Simulation summary

Formula	System	Theory	Remark	Result
bare W(110)	reaction aniline → NHPh* + H* (by N-H scission), 1.13 nm² cell	r²SCAN+rVV10	-	dTS(N–H) of the bond cleaved in the reaction 1.38 angstrom; lower limit of the transition-state imaginary frequency 1381 cm⁻¹; zero-point energy correction to the transition-state energy relative to the separated reactants -0.27 eV
free-standing (011) slab of polar orthorhombic (Pca21) Hf0.5Zr0.5O2 with 8 cation layers	polar axis c, Hf and Zr in alternate planes, with 1 × (O replaced by N on the positive face and O replaced by F on the negative face) per 37 Å² cell	LDA on r²SCAN+rVV10 geometries	not checked against measurements	surface energy (mean of both faces, relative to the crystal and free HF and NH3 and H2O at 0 K) 1.9 J/m²; energy relative to the bulk monoclinic (P21/c) phase and free HF and NH3 and H2O at 0 K 596.2 meV per cation; total energy of the corresponding bulk phase relative to the bulk m-phase (P21/c) 43.3 meV per cation; vacuum level difference between the polar faces (positive minus negative) -0.18 eV
H2O2-induced oxidation in water of the In–N linkage in an InCl2(H2O)–NH2 cluster representing InN	with 3 extra water molecules treated explicitly, 1 mol L⁻¹ etchant, oxidation via a multistep mechanism	B3LYP-D4/C-PCM	this method missed its lab check; the metal has fewer neighbors than in many solids, so may react far more easily than its film; the metal may hold too few waters; ωB97M-V's barriers on metals are below measured ones	ΔG(lower → upper point) at T = 25 °C using the barrier-determining pair from ωB97M-V 126.0 kJ mol⁻¹
electron-induced dipolar dissociation of gaseous MoF2Cl4 into Cl⁻ and MoF2Cl3⁺	-	B2GP-PLYP-D3(BJ)//ωB97X-D3(BJ)	not checked against measurements	reaction threshold energy from thermochemistry at 0 K 7.33 eV
intermediate in the aqueous oxidation of the Si-Si bond of SiF-Si across the dimer of a nine-atom cage cut from Si(100) and capped with H (a cluster model of silicon) by H2O2	3 further explicit waters, etchant at 1 mol/L, multistep oxidation; at this point: adduct	ωB97M-V/SMD//B3LYP-D4	-	Wiberg bond order (WBO) of the silicon–silicon bond to the leaving group 0.73; q_IAO(central Si) 0.77 e; IAO charge on the leaving Si -0.09 e; Wiberg bond order (WBO) of the new silicon–oxygen bond 0.59
β-Si3N4(0001) with 6.0 NH2 and 6.0 NH per nm²	reaction N-H* + W(NtBu)2(NMe2)2 → N-W(NtBu)2(NMe2)* + HNMe2 (first ligand exchange), 1.50 nm² cell	transition-state theory on r²SCAN+rVV10	this method missed its lab check on barriers	common logarithm of the rate constant in s⁻¹ for the adsorbed reactant to cross the barrier at 100 °C 1.8; common logarithm of the rate constant in s⁻¹ for the adsorbed reactant to cross the barrier at 200 °C 4.1; common logarithm of the rate constant in s⁻¹ for the adsorbed reactant to cross the barrier at 300 °C 5.5; common logarithm of the rate constant in s⁻¹ for the adsorbed reactant to cross the barrier at 400 °C 6.6
an adlayer of CO on Hf/N-terminated HfN(100)	1.03 nm² cell	optB88-vdW//rev-vdW-DF2	not checked against measurements	average adsorption energy per adsorbate at a coverage of 11.7 nm⁻² (negative if bound) -1.02 eV; average adsorption energy per adsorbate at a coverage of 13.6 nm⁻² (negative if bound) -0.87 eV; average adsorption energy per adsorbate at a coverage of 14.6 nm⁻² (negative if bound) -0.79 eV
reduced-density amorphous InGaZnO4 (ρ = 4.75 g cm⁻³)	O atom (bonded to 2 In and 2 Zn; 3.76 Å from the defect) at interstitial H (charge -1; as H on metal; nearest metals In at 1.9 Å, Zn at 1.9 Å, In at 2.3 Å, Ga at 3.1 Å and In at 3.3 Å)	r2SCAN meta-GGA	such values missed their lab check; a learned potential made the glass; usually not the lowest form at this charge; includes a lasting rearrangement of the glass; the sign means little, as η is near 1	¹⁷O QCC (C_Q) -3.04 MHz; quadrupolar asymmetry parameter ηQ 0.93
elementary step *Al(N(CH3)2)2 → *Al(N(CH3)2) + *N(CH3)2 over the Al–Co-terminated CoAl (110) facet	-	optB88-vdW//rev-vdW-DF2	the same calculation in rev-vdW-DF2 missed its lab check	Ea from the adsorbed reactant 0.65 eV
free-standing InSe monolayer with an Y adatom	-	HSE06 hybrid DFT	the same atoms are lower as another defect; such values missed their lab check	charge-state transition level (0/+) referenced to the VBM 1.61 eV; charge-state transition level (0/+) under the CBM 0.65 eV; defect level ε(+1/0) with respect to the vacuum level -4.82 eV; charge-state transition level (-/0) referenced to the VBM 2.12 eV; charge-state transition level (-/0) under the CBM 0.15 eV; defect level ε(0/-1) with respect to the vacuum level -4.31 eV
methylated a-SiO2 (SiOCH model) with 2.8 Si-CH3 and 1.4 OH per nm²	reaction O-H* + HfI4 → O-HfI3* + HI, cell footprint 1.45 nm²	optB88-vdW//r²SCAN+rVV10	not checked against measurements; one patch of a glass that a learned potential made; the slab may have a lower form	reaction energy to the adsorbed products, relative to the separated reactants -1.01 eV; E(separated products) − E(separated reactants) -0.53 eV; reaction energy between isolated reactants and isolated products, surface annealed -0.74 eV; E_des of the gaseous product 0.48 eV
OH-terminated amorphous Al2O3 (7.2 OH nm⁻²)	reaction OH* + nPrCOOH → C4H7O2* + H2O (nPrCOOH = butanoic acid), 10 Pa gas pressure, 1.11 nm² cell	transition-state theory on optB88-vdW//r²SCAN+rVV10	r2SCAN+rVV10 missed its lab check on sticking probabilities; one patch of a glass that a learned potential made; other bonds change too; the slab has a lower form; with estimated vibrations	common logarithm of the net per-site reaction rate in s⁻¹ at 150 °C, competition from other reactions ignored 4.4; common logarithm of the net per-site reaction rate in s⁻¹ at 250 °C, competition from other reactions ignored 4.4; common logarithm of the net per-site reaction rate in s⁻¹ at 350 °C, competition from other reactions ignored 4.3; common logarithm of the net per-site reaction rate in s⁻¹ at 450 °C, competition from other reactions ignored 4.3